With r2SCAN meta-GGA, we obtain for Rb2LiTiCl6 in P-3m1 a lattice constant a of 7.075 Å and a lattice constant c of 5.983 Å.

Calculations on La₅Ag₄Al in P4/mmm with r2SCAN meta-GGA yield a lattice constant a of 3.793 Å, a lattice constant c of 19.28 Å, a density of 6.903 g/cm³, a mean distance to the nearest neighbour of 3.297 Å and a shortest distance between two atoms of 3.295 Å.

Calculations on a Ba atom occupying a La lattice site (14-fold site) in La₃GaAl₃ in P1̄ (substitution level 1/12) with r2SCAN meta-GGA (remark: doubtful: the cells may differ in a second way, such as a distortion that only some of them made, so their differences needn't come from the stated change) yield a lattice constant a of 4.509 Å, a lattice constant b of 6.340 Å, a lattice constant c of 14.50 Å, a mean distance from the doped site to its 14 nearest neighbours of 3.585 Å and a change in volume per atom of 4.309 %.

Calculations on an As atom occupying a S lattice site in Ag₃SbS₂Se₂ in C2 (substitution level 1/8) with r2SCAN meta-GGA yield a lattice constant a of 13.22 Å, a lattice constant b of 5.898 Å, a lattice constant c of 5.921 Å, a mean distance from the doped site to its 4 nearest neighbours of 2.544 Å and a change in volume per atom of 0.532 %.

Calculations on a La atom occupying a Ti lattice site in dititanium carbide (Ti₂C) in Fd3̄m (substitution level 1/32) with r2SCAN meta-GGA yield a lattice constant a of 8.676 Å, a mean distance from the doped site to its 3 nearest neighbours of 2.522 Å and a change in volume per atom of 1.967 %.

Calculations on a Ba atom occupying a Rb lattice site in ordered Rb₀.₅K₀.₅Cl in Fm3̄m (substitution level 1/8) with r2SCAN meta-GGA yield a lattice constant a of 7.774 Å, a mean distance from the doped site to its 8 nearest neighbours of 3.244 Å and a change in volume per atom of 2.296 %.

With r2SCAN meta-GGA, we obtain for a P atom occupying a Se lattice site (3-fold site) in V₂Se₃ in P2₁/m (substitution level 1/18) a lattice constant a of 6.353 Å, a lattice constant b of 3.353 Å, a lattice constant c of 8.830 Å, a mean distance from the doped site to its 3 nearest neighbours of 2.293 Å and a change in volume per atom of -1.186 %.

Calculations on La4SbSeS2 in Pmmm with r2SCAN meta-GGA yield a lattice constant a of 4.339 Å, a lattice constant b of 6.140 Å, a lattice constant c of 8.653 Å, a density of 5.909 g/cm³, a mean distance to the nearest neighbour of 3.034 Å and a mean distance from Se to its 6 nearest neighbours of 3.026 Å.